DFT results

| Formula | Space group | Theory | Result |
|---|---|---|---|
| PdAu₂Ge₄ | P2/m | r2SCAN meta-GGA | DOS at E_F with SOC 0.35 per eV per atom |
| HfVRh₄Zn₂ | P4/mmm | r2SCAN meta-GGA | DOS at E_F with SOC 0.43 per eV per atom; binding energy per atom relative to free atoms (SOC included) 5.02 eV atom⁻¹ |
| Zr₂Pt₄AlSi₃ | P-4m2 | r2SCAN meta-GGA | DOS at E_F with SOC 0.24 per eV per atom; binding energy per atom relative to free atoms (SOC included) 5.95 eV atom⁻¹ |
| CoRu₂Ir₃ | P2₁/m | r2SCAN meta-GGA | DOS at E_F with SOC 0.83 per eV per atom; binding energy per atom relative to free atoms (SOC included) 5.98 eV atom⁻¹ |
| La₂Rh₄PtSb₃ | P-4m2 | r2SCAN meta-GGA | DOS at E_F with SOC 0.54 per eV per atom |
| MgMo₂Ir₃ | P4/mmm | r2SCAN meta-GGA | DOS at E_F with SOC 0.61 per eV per atom |
| Ca₆Au₅Ga | Immm | r2SCAN meta-GGA | DOS at E_F with SOC 0.51 per eV per atom |
| HfTiW4 | F-43m | r2SCAN meta-GGA | DOS at E_F with SOC 0.39 per eV per atom; binding energy per atom relative to free atoms (SOC included) 6.89 eV atom⁻¹ |
| Gd2YMg3Pd2Au | Amm2 | r2SCAN meta-GGA | DOS at E_F with SOC 0.72 per eV per atom |
| Y₃Zr₂Sb₃ | P6₃/mcm | r2SCAN+rVV10 | DOS at E_F with SOC 0.52 per eV per atom |
| UNi₂Si₂ | I4/mmm | r2SCAN meta-GGA | DOS at E_F with SOC 0.54 per eV per atom |
| Au3AlBi2 | Pm | r2SCAN meta-GGA | DOS at E_F with SOC 0.35 per eV per atom |
| NdAu₂In | Fm-3m | r2SCAN meta-GGA | DOS at E_F with SOC 0.38 per eV per atom |
| SrIr3Ga2 | P6/mmm | r2SCAN meta-GGA | DOS at E_F with SOC 0.69 per eV per atom |
| Y₆InGe₂Te₃ | C2/m | r2SCAN+rVV10 | DOS at E_F with SOC 0.30 per eV per atom |
| Ti₄IrN₂ | Cmcm | r2SCAN meta-GGA | DOS at E_F with SOC 0.40 per eV per atom; binding energy per atom relative to free atoms (SOC included) 6.39 eV atom⁻¹ |
| Ta₂NbMo | P4/mmm | r2SCAN meta-GGA | DOS at E_F with SOC 1.09 per eV per atom |
| ScHfNi4Ga2 | P-6m2 | r2SCAN meta-GGA | DOS at E_F with SOC 0.65 per eV per atom |
| Fe₄Ir | I4/m | r2SCAN meta-GGA | DOS at E_F with SOC 0.47 per eV per atom; binding energy per atom relative to free atoms (SOC included) 5.10 eV atom⁻¹ |
| SrPtAuAl₅ | Imm2 | r2SCAN meta-GGA | DOS at E_F with SOC 0.24 per eV per atom |
| Ba₂AuGa | R3m | r2SCAN+rVV10 | DOS at E_F with SOC 0.67 per eV per atom |
| BaLa₃Te₄ | Cmmm | r2SCAN+rVV10 | DOS at E_F with SOC 0.58 per eV per atom |
| Sc₂W₂C₃ | C2/m | r2SCAN meta-GGA | DOS at E_F with SOC 0.28 per eV per atom; binding energy per atom relative to free atoms (SOC included) 7.08 eV atom⁻¹ |
| Ba₄Ag₂Au₅ | P2/m | r2SCAN meta-GGA | DOS at E_F with SOC 0.31 per eV per atom |